In5AlP4As2 in P3m1, #156, neutral P-on-As antisite (P_As) (next to 4 In), 36-atom host supercell by HSE06@PBE => calculated widest gap near the Fermi level 1.244 eV, calculated gap between filled and empty levels 1.244 eV
2H-Si0.5Ge0.5, Sb incorporated on the Ge sublattice (Sb_Ge), 1/18 substitution by r2SCAN meta-GGA => lattice constant a 3.931 Å, lattice constant c 6.454 Å, mean distance from the doped site to its 4 nearest neighbours 2.582 Å, change in volume per atom 1.496 %
Ga5P2N2As in Cm by PET-MAD-S 1.6 (machine-learned potential) => longitudinal speed of sound in a polycrystal 6.040 km/s, transverse speed of sound in a polycrystal 3.512 km/s, elastic Debye temperature 454.7 K
MnFeB2 in Pmn21 by DFT (PBEsol) (remark: without LO-TO splitting) => highest zone-center phonon frequency 780 cm⁻¹